DFT results

Crystal & Case & Theory & Remark & Result \\
\hline
In-Ga-Zn oxide (amorphous, 2:2:1 metal atomic ratio) & O atom (bonded to 1 In and 2 Ga at 1.84 to 2.17 Å), no defects, quench #7 & LAK on r2SCAN geometries & such values missed their lab check; a learned potential made the glass & C_Q(¹⁷O) 4.95 MHz \\
a-InGaZnO4 model prepared by cooling at 270 K/ps & O atom (bonded to 1 In and 2 Zn; to 2 In and 1 Zn without the defect; 2.15 Å from the defect) at an O vacancy (charge +2; the missing O was bonded to 2 In and 1 Zn; nearest metals Zn at 2.0 Å, In at 2.5 Å, In at 2.6 Å, Zn at 2.8 Å and Zn at 3.0 Å) & r2SCAN & such values missed their lab check; a learned potential made the glass; includes a lasting rearrangement of the glass & C_Q(¹⁷O) 6.18 MHz; quadrupolar asymmetry parameter ηQ 0.04 \\
In-Ga-Zn oxide (amorphous, 2:1:1 metal atomic ratio) & O atom (bonded to 2 In and 1 Ga; 3.59 Å from the defect) at interstitial H (charge -1; as a hydroxyl; nearest metals Ga at 2.4 Å, Ga at 2.7 Å, In at 2.7 Å, Ga at 2.8 Å and Ga at 3.1 Å) & LAK on r2SCAN geometries & such values missed their lab check; a learned potential made the glass; the structure isn't a minimum in HSE06; it may ionize in a larger cell; metals trap two of the electrons, and in HSE06 such forms are almost never as stable as charge +1; the sign means little, as η is near 1 & C_Q(¹⁷O) 3.00 MHz \\